DFT results

Compound	Symmetry	System	Functional	Surface energy [J/m²]
V5C2(100) slab	C2/c, No. 15	-	r2SCAN	2.86
Zr6RuBi2	P-62m	(11-20) surface	r2SCAN	1.33